ωB97M-V//ωB97X-D3(BJ) predicts that gaseous CH2Cl (name: chloromethyl radical) has a cation energy change on optimisation from the neutral molecule's geometry of -0.19 eV and an anion relaxation energy (E_relaxed − E_neutral geometry) of -0.63 eV.
ωB97M-V//ωB97X-D3(BJ) gives gaseous AgO (name: silver monoxide) a cation energy change on optimisation from the neutral molecule's geometry of -0.18 eV and an anion relaxation energy (E_relaxed − E_neutral geometry) of -0.05 eV.
ωB97M-V//ωB97X-D3(BJ) predicts that gaseous SiH3(NCO) (name: (isocyanato)silane) has a cation energy change on optimisation from the neutral molecule's geometry of -0.25 eV.
ωB97M-V//ωB97X-D3(BJ) gives gaseous Zn(OH)2 (name: dihydroxozinc) a cation energy change on optimisation from the neutral molecule's geometry of -0.29 eV.
ωB97M-V//ωB97X-D3(BJ) gives gaseous ZrCl3(NHMe) (name: trichloro(methylamido)zirconium) a cation energy change on optimisation from the neutral molecule's geometry of -0.69 eV and an anion relaxation energy (E_relaxed − E_neutral geometry) of -0.51 eV.
ωB97M-V//ωB97X-D3(BJ) predicts that gaseous Zr(NMe2)2(OH)2 (name: bis(dimethylamido)dihydroxozirconium) has a cation energy change on optimisation from the neutral molecule's geometry of -0.73 eV.
ωB97M-V//ωB97X-D3(BJ) predicts that gaseous TiCl3(NCO) (name: trichloro(isocyanato)titanium) has a cation energy change on optimisation from the neutral molecule's geometry of -0.43 eV and an anion relaxation energy (E_relaxed − E_neutral geometry) of -0.62 eV.
ωB97M-V//ωB97X-D3(BJ) gives gaseous Si(GeH3)F3 (name: trifluoro(germyl)silane) a cation energy change on optimisation from the neutral molecule's geometry of -1.14 eV.
ωB97M-V//ωB97X-D3(BJ) gives gaseous Zr(OMe)2 (name: dimethoxozirconium) (remark: a ground state's spin is unsure; spin-contaminated) a cation energy change on optimisation from the neutral molecule's geometry of -0.23 eV and an anion relaxation energy (E_relaxed − E_neutral geometry) of -0.28 eV.
ωB97M-V//ωB97X-D3(BJ) gives gaseous ZrCl(OH) (name: chloro(hydroxo)zirconium) (remark: a ground state's spin is unsure; not a one-electron transition, so may not be a spectrum's first strong band) a cation energy change on optimisation from the neutral molecule's geometry of -0.24 eV.
ωB97M-V//ωB97X-D3(BJ) gives gaseous Cu(allyl)2 (name: bis(allyl)copper) (remark: spin-contaminated) a cation energy change on optimisation from the neutral molecule's geometry of -0.62 eV.
ωB97M-V//ωB97X-D3(BJ) gives gaseous SiH3Ph (name: phenylsilane) a cation energy change on optimisation from the neutral molecule's geometry of -0.19 eV.
ωB97M-V//ωB97X-D3(BJ) predicts that gaseous GeCl4(NHMe2) (name: tetrachloro(dimethylamine)germanium) has a change in cation energy upon optimization from the neutral structure to loosely bound fragments of -2.23 eV and an anion relaxation energy (E_relaxed − E_neutral geometry) of -1.26 eV.
ωB97M-V//ωB97X-D3(BJ) gives gaseous MoF3Cl3 (name: trichlorotrifluoromolybdenum) a cation energy change on optimisation from the neutral molecule's geometry of -1.11 eV and an anion relaxation energy (E_relaxed − E_neutral geometry) of -0.31 eV.
ωB97M-V//ωB97X-D3(BJ) predicts that gaseous WEtF5 (name: ethylpentafluorotungsten) has a cation energy change on optimisation from the neutral molecule's geometry of -1.37 eV and an anion relaxation energy (E_relaxed − E_neutral geometry) of -0.47 eV.
ωB97M-V//ωB97X-D3(BJ) gives gaseous Si(NH3) (name: amminesilicon) a cation energy change on optimisation from the neutral molecule's geometry of -0.04 eV.
ωB97M-V//ωB97X-D3(BJ) gives gaseous In(allyl)Me (name: (allyl)(methyl)indium) a cation energy change on optimisation from the neutral molecule's geometry of -0.92 eV.
ωB97M-V//ωB97X-D3(BJ) gives gaseous CH2(SiH3)2 (name: 1,3-disilapropane) a cation energy change on optimisation from the neutral molecule's geometry of -0.98 eV.
ωB97M-V//ωB97X-D3(BJ) gives gaseous GaH3(NCMe) (name: (acetonitrile)trihydridogallium) a cation energy change on optimisation from the neutral molecule's geometry of -1.02 eV.
ωB97M-V//ωB97X-D3(BJ) predicts that gaseous tBu-dad (name: 1,4-di-tert-butyl-1,4-diazabutadiene) (remark: the ion is at best metastable) has a cation energy change on optimisation from the neutral molecule's geometry of -0.73 eV.
ωB97M-V//ωB97X-D3(BJ) predicts that gaseous InF3(C2H4) (name: (ethylene)trifluoroindium) has a cation relaxation energy (E_rearranged − E_neutral geometry) of -2.10 eV and an anion relaxation energy (E_relaxed − E_neutral geometry) of -1.49 eV.
ωB97M-V//ωB97X-D3(BJ) predicts that gaseous Hf(SiMe3)(OMe)3 (name: trimethoxo(trimethylsilyl)hafnium) has a cation energy change on optimisation from the neutral molecule's geometry of -0.72 eV.
ωB97M-V//ωB97X-D3(BJ) gives gaseous AlCl3(PMe3) (name: trichloro(trimethylphosphine)aluminium) a cation energy change on optimisation from the neutral molecule's geometry of -0.90 eV.
ωB97M-V//ωB97X-D3(BJ) predicts that gaseous C2F (name: fluoroethynyl radical) has a cation energy change on optimisation from the neutral molecule's geometry of -0.35 eV and an anion relaxation energy (E_relaxed − E_neutral geometry) of -0.21 eV.